Calculations on an O vacancy (charge +1; the missing O was bonded to 2 Ga and 1 Zn; nearest metals Zn at 1.8 Å, Ga at 1.8 Å, Ga at 2.8 Å, Ga at 3.7 Å and In at 3.9 Å) in amorphous InGaZnO<sub>4</sub> with a low mass density of 5.24 g cm⁻³ with DFT-HSE06 (remark: not checked against measurements; a learned potential made the glass) yield an energy relative to the average of the two neighboring charge states (positive if this form is never stable) of 0.95 eV.
With DFT-HSE06, we obtain for an O vacancy holding one H (charge 0; as H on metal; the missing O was bonded to 1 Ga and 3 Zn; nearest metals Ga at 1.9 Å, Zn at 2.4 Å, Zn at 2.6 Å, Ga at 2.8 Å and Zn at 2.9 Å) in amorphous GaZnO_x (Ga/Zn = 1/1) (remark: not checked against measurements; a learned potential made the glass) an energy relative to the average of the two neighboring charge states (positive if this form is never stable) of 1.72 eV.
Calculations on an O vacancy (charge +1; the missing O was bonded to 1 Ga and 2 Zn; nearest metals Zn at 1.6 Å, Ga at 1.8 Å, Zn at 2.4 Å, Ga at 3.2 Å and Zn at 3.4 Å) in amorphous Ga-Zn oxide (Ga:Zn = 1:2) with DFT-HSE06 (remark: not checked against measurements; a learned potential made the glass) yield an energy relative to the average of the two neighboring charge states (positive if this form is never stable) of 0.98 eV.
With DFT-HSE06, we obtain for an O vacancy holding one H (charge 0; as H on metal; the missing O was bonded to 2 In and 1 Ga; nearest metals Ga at 1.6 Å, In at 2.2 Å, In at 2.7 Å, Ga at 3.1 Å and Ga at 3.4 Å) in amorphous InGaO_x (In/Ga = 1/2) (remark: not checked against measurements; a learned potential made the glass) an energy relative to the average of the two neighboring charge states (positive if this form is never stable) of 0.71 eV.
With DFT-HSE06, we obtain for an O vacancy (charge +1; the missing O was bonded to 1 In, 1 Ga and 1 Zn; nearest metals Ga at 1.8 Å, Zn at 2.1 Å, In at 2.4 Å, Zn at 3.3 Å and Zn at 3.8 Å) in non-crystalline In–Ga–Zn oxide with [In]:[Ga]:[Zn] = 5:1:6 (remark: not checked against measurements; a learned potential made the glass; it may ionize in a larger cell) an energy relative to the average of the two neighboring charge states (positive if this form is never stable) of 1.11 eV.
Calculations on an O vacancy (charge +1; the missing O was bonded to 1 In and 2 Zn; nearest metals Zn at 1.7 Å, Zn at 2.0 Å, In at 2.4 Å, In at 3.4 Å and Zn at 3.6 Å) in amorphous In-Zn oxide (In:Zn = 1:1) with DFT-HSE06 (remark: not checked against measurements; a learned potential made the glass; the structure isn't a minimum in HSE06; it may ionize in a larger cell) yield an energy relative to the average of the two neighboring charge states (positive if this form is never stable) of 0.44 eV.
With DFT-HSE06, we obtain for an O vacancy (charge +1; the missing O was bonded to 3 Ga; nearest metals Ga at 1.9 Å, Ga at 2.2 Å, Ga at 2.6 Å, Ga at 2.7 Å and Ga at 2.9 Å) in Ga<sub>2</sub>O<sub>3</sub> in the amorphous phase (remark: not checked against measurements; a learned potential made the glass) an energy relative to the average of the two neighboring charge states (positive if this form is never stable) of 0.76 eV.
With DFT-HSE06, we obtain for an O vacancy (charge +1; the missing O was bonded to 3 In and 1 Zn; nearest metals In at 2.0 Å, Zn at 2.0 Å, In at 2.4 Å, In at 2.8 Å and Zn at 3.7 Å) in non-crystalline In–Ga–Zn oxide with [In]:[Ga]:[Zn] = 1:1:2 (remark: not checked against measurements; a learned potential made the glass) an energy relative to the average of the two neighboring charge states (positive if this form is never stable) of 0.86 eV.